Computed values

| Crystal | Space group | System | Method | Remark | Result |
|---|---|---|---|---|---|
| single Zr atom adsorbed on clean ZrN(100) | - | - | RPBE | the same calculation in r2SCAN+rVV10 missed its lab check on metal adatoms; the program warned about an electronic state | atomic adsorption energy with respect to the isolated atom (negative means binding) -3.423 eV |
| first transition state in the aqueous cleavage of the Si-O bond of Si(OH)3-OH by water (helped by NH4⁺) | - | 3 further explicit waters, etchant at 1 mol/L, associative path; at this point: Si-O forms and H transfer | ωB97M-V/SMD//B3LYP-D4 | - | Wiberg bond order between the central Si and the leaving O 0.66; IAO atomic charge at the Si centre 1.87 e; leaving O atom charge (IAO) -0.89 e; Wiberg bond index of the forming Si–O bond 0.43 |
| 3C-SiC | F-43m | Co on Si's site, 3C polytype, charge 0, spin 1/2, about Cs symmetry, nucleus: Si with 4 C at 1.87 to 1.89 Å, 3.13 Å from the atom with the most spin, mean of 2 alike | hybrid DFT (HSE06) | the isotropic part lacks core polarization | isotropic hyperfine interaction with the ²⁹Si nucleus -24.2 MHz; silicon-29 dipolar hyperfine coupling constant (A∥ − A_iso)/2 -1.64 MHz |
| gas-phase dissociation NbF4(OiPr)⁻ → NbF3(OiPr) + F⁻ | - | - | ωB97M-V//ωB97X-D3(BJ) | not checked against measurements | dissociation energy D_0 3.59 eV |
| Al_2 on W(110)-(2×1)-O (0.5 ML, threefold hollow sites) | - | lowest form found, including any reaction with the surface | RPBE | the same calculation in r2SCAN+rVV10 missed its lab check; it reacts with the surface, and a lower structure may well be missing | E_b = [n E_adatom/slab − E_cluster/slab − (n − 1) E_slab]/n 0.66 eV; E_f/atom, referenced to the bulk metal -0.18 eV; cluster binding energy per atom with respect to atoms in vacuum (> 0 if bound) 3.34 eV |
| a free-standing (110) film of 6 cation layers cut from rutile (P42/mnm) TiO2 | - | 2×1 cell, bare, doped with 1 Mg for Ti and 1 O vacancy per 38 Å² cell, dopants in the outermost cation layer | one-shot HSE06 on r2SCAN+rVV10 orbitals and geometries | not checked against measurements | solution energy (taking up rock-salt MgO and giving off rutile TiO2) 1.135 eV per Mg |
| interstitial H in a non-crystalline In-Sn-Zn mixed oxide (In:Sn:Zn = 4:1:1 by moles of metal) | - | 150-atom sample no. 6 | hybrid DFT (HSE06) | a learned potential made the glass; the activation energy is too high, to judge by measurements on In-Ga-Zn oxides | long-range migration barrier from the lowest-energy site, charge state +1 1.58 eV |
| alpha-aluminum(III) oxide | - | Ta interstitial (Taᵢ), charge +1, spin 1, about S6 symmetry, nucleus: O with 4 Al at 1.87 to 2.23 Å and 1 Ta at 2.15 Å, 2.15 Å from the atom with the most spin, mean of 6 alike | r2SCAN on HSE06 geometries | - | oxygen-17 quadrupole coupling constant (QCC) -1.40 MHz; integrated spin magnetization in the atom's Voronoi volume 0.085 electrons |
| aluminium nitride (AlN) | - | H interstitial next to Be incorporated on the Al sublattice (Hᵢ–Be_Al), charge 0, atom: Be with 3 N at 1.72 Å and 3 Al at 2.59 Å, part of the defect | r2SCAN ΔSCF | such values missed their lab check, which had only other elements; functionals differ on Be's initial-state shifts | initial-state contribution to the Be 1s core-level shift relative to substitutional Be on the Al site in charge state -1 0.65 eV; core-hole screening contribution to the Be 1s binding-energy shift with respect to substitutional Be_Al with charge -1 0.20 eV |
| gaseous TaCl4(NHMe) | - | name: tetrachloro(methylamido)tantalum | binary-encounter-Bethe (BEB) theory on G0W0 levels//ωB97X-D3(BJ) | not checked against measurements | k_ion (Maxwellian electrons, k_BT = 2 eV) 4.4e-16 m³/s; k_ion (Maxwellian electrons, k_BT = 3 eV) 4.3e-15 m³/s; k_ion (Maxwellian electrons, k_BT = 5 eV) 3.1e-14 m³/s; k_ion (Maxwellian electrons, k_BT = 10 eV) 1.7e-13 m³/s |
| H solute at the fcc Ir Σ7 (321)[-111] STGB | - | 1.21 solute atoms per nm² | RPBE | the same calculation in r2SCAN missed its lab check | energy change on moving the solute from its most stable bulk Ir site to the most stable segregation site (negative if bound) -0.68 eV |
| monoclinic hafnium(IV) oxide | - | Zr incorporated on the Hf sublattice next to Zr incorporated on the Hf sublattice (Zr_Hf–Zr_Hf), charge 0, atom: Zr with 7 O at 2.05 to 2.26 Å, part of the defect | DFT (r2SCAN) | - | Zr Bader charge q (ground state) 2.66 e |